Crystal, Symmetry, System, Functional, Result
orthorhombic HfPdGa₂, Pnma, -, r2SCAN meta-GGA, average net Bader charge per Hf atom 1.58 e; average net Bader charge per Pd atom -0.95 e; average net Bader charge per Ga atom -0.31 e
AgCuHgGeS4, I-4, -, r2SCAN meta-GGA, magnitude of CQ(S) 19.8 MHz; highest ν_NQR(S) 10.5 MHz
monoclinic ordered MgTe₀.₅Se₀.₅, Cm, -, r2SCAN+rVV10, energy offset between the first and second valence bands 0.17 eV
triclinic Ca₃Fe₇Si₆O₂₄, P1, -, HSE06 hybrid DFT, theoretical energy band gap 2.2 eV
hexagonal BeCrCm₃S₇, P6₃, -, r2SCAN meta-GGA, magnitude of the Cr spin magnetic moment with spin-orbit coupling 2.64 μB; absolute local spin moment on curium including SOC 6.48 μB
Sc6MgZr, P4/mmm, -, r2SCAN meta-GGA, shortest Sc–Sc bond length 3.22 Å; minimum scandium–zirconium bond distance d_min 3.22 Å; minimum scandium–magnesium bond distance d_min 3.28 Å
MnOF2, P21/c, -, r2SCAN+U, bulk modulus divided by modulus of rigidity 1.83; longitudinal sound velocity 4.25 km/s; sound velocity vT (shear mode) 2.39 km/s; mean sound speed 2.66 km/s; Debye temp. 336 K; minimum lattice thermal conductivity 0.90 W m⁻¹ K⁻¹
cubic Ag₃TaS₄, P4̄3m, -, r2SCAN+rVV10, V/N 27 Å3/atom
monoclinic Tl₂CrU₂S₆, C2/m, -, r2SCAN+rVV10, PDOS(EF) of thallium 6s orbitals per eV per atom of Tl 0.003; PDOS(EF) of thallium 6p orbitals per eV per atom of Tl 0.052; PDOS(EF) of chromium 3d orbitals per eV per atom of Cr 0.37; PDOS(EF) of uranium 6d orbitals per eV per atom of U 0.13; PDOS(EF) of uranium 5f orbitals per eV per atom of U 0.86; PDOS(EF) of sulfur 3p orbitals per eV per atom of S 0.044
tetragonal FrEuBi, P4/nmm, 151Eu Mössbauer parameters, r2SCAN+rVV10, chemical isomer shift of europium with respect to EuF₃ -9.9 mm/s; Eu quadrupole interaction eQV_zz 8.21 mm/s; zz component of the Eu electric-field-gradient tensor in its principal axis system 6.53 ×10²¹ V/m²; EFG asymmetry parameter η at the Eu site 0.08
Y3Bi, P42/n, -, r2SCAN+rVV10, E_f -0.6 eV/atom
orthorhombic CeSn₂S₄, Cmcm, -, r2SCAN meta-GGA, E_f -1.1 eV/atom